Mn2Si (P63/mmc) by r2SCAN meta-GGA → density 6.04 g/cm³, energy above competing phases 90 meV/atom, cohesive energy 3.97 eV/atom, states at Fermi level 0.34 per eV per atom [lab value: Mn2Si (phase not stated): density 6.2 g/cm³ (288 K)]
TlLa2N (Cmcm, orthorhombic) by r2SCAN meta-GGA → density 8.39 g/cm³, energy above competing phases 34 meV/atom, cohesive energy 4.71 eV/atom, states at Fermi level 0.57 per eV per atom
Hf4Zr3N8 (C2/m) by r2SCAN meta-GGA → density 9.83 g/cm³, energy above competing phases 31 meV/atom, cohesive energy 7.30 eV/atom, states at Fermi level 0.21 per eV per atom
CsCl-type ZnSc by r²SCAN+rVV10 → density 5.01 g/cm³, energy above competing phases -57 meV/atom, cohesive energy 3.36 eV/atom, states at Fermi level 0.74 per eV per atom
K2Se5 (P2_12_12_1, orthorhombic) by r²SCAN+rVV10 → density 3.87 g/cm³, energy above competing phases 9 meV/atom, cohesive energy 2.88 eV/atom
HfZr3O (Pm-3m) by r2SCAN meta-GGA → density 8.34 g/cm³, energy above competing phases 40 meV/atom, cohesive energy 6.44 eV/atom, states at Fermi level 0.68 per eV per atom
Zr6NiGa2 (P-62m) by r²SCAN+rVV10 → density 6.96 g/cm³, energy above competing phases 13 meV/atom, cohesive energy 5.66 eV/atom, states at Fermi level 1.06 per eV per atom
Rb2Ge2S5 (C2/c) by r²SCAN+rVV10 → density 3.09 g/cm³, energy above competing phases -39 meV/atom, cohesive energy 3.72 eV/atom [lab value: Rb2Ge2S5 (monoclinic): density 3.11 g/cm³ (calculated from lattice parameters, X-ray)]